First-principles data

Q: What does rev-vdW-DF2 give for the (010) surface of SrCa5S6 (C2/m) (6.0 Å film)?
A: The calculated minimum direct band gap is 1.207 eV.

Q: What does r²SCAN+rVV10 give for Cu₅Ni (Amm2)?
A: The N(E) within ~0.2 eV of EF is 0.435 states/eV per atom.

Q: What does r2SCAN give for the point defect Mo(Ta) (site 1 of 2) in N₈Nb₅Ta₃ (P-6m2) (with 11.1% molybdenum)?
A: The cell length a is 2.958 Å, the unit-cell parameter c is 22.40 Å, the average bond length at the dopant site (6 nearest neighbors) is 2.201 Å and the ΔV/V (per-atom volumes) is -0.207 %.

Q: What does PBEsol+DMFT give for Ni substituting for Ag in AgAlO2 (P63/mmc) (1 in 8)?
A: The largest persistent d-electron local moment in the paramagnet is 0.976 Bohr magnetons and the max. d-shell μ_inst is 1.073 Bohr magnetons.

Task: estimate the HSE06 result for an As₂CoO₆(10-11) slab (P-31m) (film 9.1 angstroms in thickness) (remark: not the ground state).
Answer: EA 4.64 eV

Task: estimate the r²SCAN+SOC result for the point defect Si(Ge) (5-fold site) in CuGe₂LaNi (Cmme) (1 out of 12) (remark: doubtful: it includes the strain energy of another functional's geometry).
Answer: energy of substitution -0.01 eV

Q: What does r2SCAN give for a (100) film of Co2Pd2Ni5 (about 10 Å thick (on the ordered crystal's own axes), with Mn for the outermost Co)?
A: The total magnetic moment per atom is 1.15 Bohr magnetons per atom.

Task: estimate the r2SCAN result for the point defect Au(Pt) (site 2 of 5) in Pt₅Rh₂Ru₇ (P3m1) (with 6.67% gold).
Answer: N(E) within ~0.4 eV of EF 1.135 states/eV per atom

Q: What does HSE06 give for the point defect Ga(B) in B₂CrIr₅Sc₂ (P4/mbm) (1 out of 8)?
A: The total spin moment ms of the cell is 11.51 Bohr magnetons and the maximum atom-resolved spin moment is 3.056 Bohr magnetons.

Q: What does r2SCAN give for the point defect P(O) in BaLu₂O₄ (I4₁/amd) (1 out of 16)?
A: The total spin moment ms of the cell is 1 Bohr magnetons.

Task: estimate the PBEsol result for an AlIrSc₂(1 1 0) slab (P4/mmm) (film 4.7 angstroms in thickness).
Answer: E_surf 1.55 J m-2

Q: What does r²SCAN+SOC give for PdTa₅ (P-1)?
A: The atomic volume is 17.5 Å³/atom.